Calculated properties

- CeNaPo2 (R-3m, No. 166): r2SCAN+rVV10 conduction-band effective mass 18.00 mₑ
- Ba3Sb2O8 (R-3m, No. 166): r²SCAN conduction-band effective mass 0.45 mₑ
- sodium bromide (NaBr7) (P-1, No. 2): r2SCAN+rVV10 conduction-band effective mass 0.89 mₑ
- Ni3Na4Sb2O10 (C2/m, No. 12): r2SCAN+U conduction-band effective mass 0.42 mₑ